Simulation summary

- HgMnSe2 (R3m, #160): GGA-PBE (remark: doubtful) volume 28.1 A^3/atom